## InAl<sub>2</sub>NAs<sub>2</sub> (P3m1, no. 156), (11-20) surface, t<sub>film</sub> = 7.7 Å
N12-SX results
calculated band gap: 1.72 eV

## Ga<sub>3</sub>PAs<sub>2</sub> (C222<sub>1</sub>, no. 20), (110) surface, t<sub>film</sub> = 5.3 Å
HSE06 hybrid DFT results
remark: doubtful: the cells may differ in a second way, such as a distortion that only some of them made, so their differences needn't come from the stated change
calculated band gap: 1.87 eV

## Y<sub>2</sub>CuO<sub>4</sub> (Cmce, no. 64), (110) surface, t<sub>film</sub> = 9.8 Å
HSE06 hybrid DFT results
calculated band gap: 0.95 eV

## Y<sub>3</sub>Ag<sub>8</sub>, thin (001)-oriented layer, ~11 Å slab cut parallel to the {210} planes of the cubic parent structure
r2SCAN meta-GGA results
calculated band gap: 0.00 eV

## Zn<sub>2</sub>CdTe<sub>3</sub> (Cmc2<sub>1</sub>, no. 36), (100) surface, t<sub>film</sub> = 13.1 Å
HSE06 hybrid DFT results
calculated band gap: 2.52 eV

## PbGeSi<sub>16</sub>C<sub>2</sub> (Cm, no. 8)
GFN1-xTB (tight binding) results
calculated band gap: 0.00 eV

## Cs2TlMnCl6 (Fm-3m), (110) surface, 7.5 Å film
HSE06 hybrid DFT results
calculated band gap: 1.54 eV

## CaRhIrSn<sub>2</sub> (P4/nmm, no. 129), (100) surface, t<sub>film</sub> = 8.8 Å
HSE06 hybrid DFT results
calculated band gap: 0.00 eV

## Cs<sub>3</sub>H<sub>2</sub>F (Immm, no. 71)
HSE06 hybrid DFT results
calculated band gap: 3.80 eV

## ordered Mg<sub>0.25</sub>Cd<sub>0.5</sub>Zn<sub>0.25</sub>O (C2/m, no. 12)
HSE06 hybrid DFT results
calculated band gap: 2.10 eV

## BaScAuS<sub>3</sub> (P2<sub>1</sub>/m, no. 11)
N12 results
calculated band gap: 0.34 eV

## InCrO3 (R-3)
DFT (PBEsol) results
calculated band gap: 0.72 eV